compound & symmetry & case & functional & remark & result \\
\hline
WO₃ (amorphous) & - & one Ar atom, at one cell's lowest site, centred 3.17 Å from the nearest atom of the undisturbed glass, closest contact Ar to O 3.24 Å & rev-vdW-DF2 on r2SCAN+rVV10 geometries & not checked against measurements; a learned potential made the glass; its cells are open ones, with large voids & solution energy E_sol (gas-phase reference, negative = bound) -0.23 eV \\
HfN & Fm-3m & Bi on Hf's site, rich limits set by the pure elements or spontaneous vacancies, ignoring other compounds & DFT-r2SCAN & not checked against measurements & heat of solution of bulk bismuth at the Hf-rich limit 7.61 eV; heat of solution of bulk bismuth at the N-rich limit 6.72 eV \\
interstitial La in p-OSG (SiCOH), CH3/Si = 2/3 & - & charge +2, Fermi level at mid-gap, mean over cells' lowest sites & DD-PBE0 on r2SCAN geometries & not checked against measurements; the glass is a bond-switching model & solution energy relative to an isolated La atom -4.69 eV \\
CaMgSi₂O₆ (amorphous) & - & one H2O molecule, at one cell's lowest site, centred 2.16 Å from the nearest atom of the undisturbed glass, closest contact H to O 1.51 Å & r2SCAN on r2SCAN+rVV10 geometries & not checked against measurements; a learned potential made the glass; bonds of the glass change; for the intact gas, which may also react with the glass & solution energy E_sol (gas-phase reference, negative = bound) -0.83 eV \\
AlTi₂N & P6₃/mmc, No. 194 & Agᵢ & PBEsol on r2SCAN geometries & not checked against measurements & Ag defect formation energy (reference: elemental bulk Ag) 2.39 eV \\
Co & P63/mmc & interstitial He, ferromagnetic, most stable site, He next to 3 Co, He taken from He gas & RPBE & not checked against measurements & solution energy without ZPE correction 4.73 eV; heat of solution with zero-point correction 4.82 eV \\
Sn atom inserted into amorphous ZrO₂ & - & charge +1, Fermi level at mid-gap, mean over cells' lowest sites & HSE06 on r2SCAN geometries & not checked against measurements; a learned potential made the glass; charge or spin leaves the guest in some cells & solution energy relative to an isolated Sn atom -1.60 eV \\
an extra Rh atom in organosilicate glass (SiCOH) with one methyl group to three Si & - & charge +1, Fermi level at mid-gap, mean over cells' lowest sites & DD-PBE0 on r2SCAN geometries & not checked against measurements; the glass is a bond-switching model & solution energy relative to an isolated Rh atom -1.75 eV \\
RhAl & Pm-3m & Ga on Al's site, rich limits set by the pure elements or spontaneous vacancies, ignoring other compounds & PBEsol on r2SCAN geometries & not checked against measurements & heat of solution of bulk gallium at the Rh-rich limit -1.41 eV; heat of solution of bulk gallium at the Al-rich limit 0.52 eV \\
NiSi₂ (nickel disilicide) & Fm3̄m, No. 225 & Li_Si, rich limits set by the pure elements or spontaneous vacancies, ignoring other compounds & PBEsol on r2SCAN geometries & not checked against measurements; may not be converged with the cell's size & heat of solution of bulk lithium at the Ni-rich limit -1.44 eV; heat of solution of bulk lithium at the Si-rich limit -0.76 eV \\
atomic Co incorporated interstitially in a-C:H ([H] = 36 at.%) & - & charge 0, mean over cells' lowest sites & DD-PBE0 on r2SCAN geometries & not checked against measurements; the glass is a bond-switching model; charge or spin leaves the guest in some cells; the glass settled further in some cells & solution energy relative to an isolated Co atom -1.84 eV \\
added Ir atom in a-SiCN:H (H content 21 at.%) & - & charge +2, Fermi level at mid-gap, mean over cells' lowest sites & HSE06 on r2SCAN geometries & not checked against measurements; the glass is a bond-switching model; the guest binds to a flaw of the glass in some cells; the glass settled further in some cells; an electronic state is unsure & solution energy relative to an isolated Ir atom -5.11 eV \\